Computed values

scalar-relativistic r²SCAN gives an isolated pair of neutral Sn and Ba atoms (lowest electronic state found, relative to the separate atoms) (remark: not checked against measurements) a potential energy of interaction with the atoms 0.35 Å apart of 9973.7 eV, a potential energy of interaction with the atoms 0.4 Å apart of 6978.1 eV, a potential energy of interaction with the atoms 0.45 Å apart of 5006.3 eV, a potential energy of interaction with the atoms 0.5 Å apart of 3685.9 eV, a potential energy of interaction with the atoms 0.6 Å apart of 2045.8 eV and a potential energy of interaction with the atoms 0.7 Å apart of 1215.7 eV.

ωB97M-V/SMD//B3LYP-D4 gives the third transition state in the aqueous cleavage of the Si-N bond of Si(OH)3-NHSi(CH3)3 (a cluster model of SiCN) by F⁻ (3 further explicit waters, etchant at 1 mol/L, associative path; at this point: H transfer) a bond order (Wiberg) of the Si–N linkage to the departing fragment of 0.39, an IAO partial charge of the central Si of 1.87 e and a leaving N atom charge (IAO) of -0.92 e.

DFT (LDA) predicts that rock salt-type Al$_{0.75}$Sc$_{0.25}$N:La (2.08% of cations) (unstressed, disorder represented by a single Al$_{35}$Sc$_{12}$LaN$_{48}$ quasirandom cell) (remark: the same calculation in r2SCAN+rVV10 missed its lab check) has a total energy relative to the wurtzite structure of 113.7 meV per formula unit.

DFT-HSE06 predicts that magnesium at an interstitial site ($\mathrm{Mg_{i}}$) in monoclinic YAl$_{3}$N$_{4}$ in No. 8 (chemically ordered alloy) has a closest magnesium–nitrogen distance, charge state +2 of 2.10 Å and a closest magnesium–nitrogen distance, charge state 0 of 2.09 Å.

HSE06 on r²SCAN geometries predicts that an In atom (bonded to 5 O at 2.06 to 2.38 Å) in amorphous In-Ga-Zn oxide (In:Ga:Zn = 3:1:1) (defect-free, quenched sample 1) (remark: such values missed their lab check, which had only other elements; a learned potential made the glass) has a ¹¹⁵In quadrupolar coupling constant C_Q of 232 MHz.

HSE06-D3(BJ)//r²SCAN+rVV10 predicts that the reaction [C5HF6O2]* + MoCl5 → Cl* + [C5HF6O2]MoCl4 at a full inhibitor layer of hexafluoroacetylacetone (enol) (bound by Hhfac + NH2* → C5HO2F6* + NH3; 1.7 per nm²) on amorphous Si3N4 with 4.3 NH2 and 4.3 NH per nm² (1.16 nm² cell) (remark: not checked against measurements; its edge-sharing tetrahedra may be unusually reactive; one patch of a glass that a learned potential made; the slab has a lower form) has a reaction energy from the separated reactants to the adsorbed products of -0.31 eV and a ΔE$_{r}$ for non-interacting reactants going to non-interacting products of -0.08 eV.

r²SCAN+rVV10 predicts that a Cl atom (bonded to Si) of intact adsorbed SiMe2Cl2 on Ru(0001)-(2×2) with 0.25 ML of O in hcp sites (0.99 nm⁻² coverage) (remark: at best metastable, as a reacted form is lower) has a length of the Cl–Si bond of 2.06 Å and a vertical distance above the highest heavy atom of the adsorbate-free surface of 4.6 Å.

r²SCAN+rVV10 gives 5-atom titanium cluster on the (110) surface of tantalum (prior to any reaction with the substrate) (remark: this method missed its lab check) an energy of the heaped or upright form less the flat-lying form of 1.60 eV.